Computed values

We ran r²SCAN on oxygen interstitial near the interface between orthorhombic Hf₀.₅Zr₀.₅O₂(100) and amorphous SiO₂ (0.4 Å into the orthorhombic Hf0.5Zr0.5O2 from interface 1, bonded to 1 Hf + 2 O at charge +2, bonded to 1 Hf + 1 Si + 1 Zr at charge -2) (remark: one site in one model; its depth differs with its charge; the same calculation in HSE06 missed its lab check) and found that its E(+2/+1) − Ev, orthorhombic Hf₀.₅Zr₀.₅O₂ is 0.55 eV.